Computed values

At the HSE06 level, Ti2Nb4Mo8AlAg in C2/m (-1.6% uniaxial strain along [100]) shows an electronic DOS in a window of about ±0.4 eV centered on the Fermi energy of 0.743 states/eV per atom, a strain energy per atom of 2.956 meV atom⁻¹ and a stress along the uniaxial loading direction (positive for tension) of -3.676 GPa.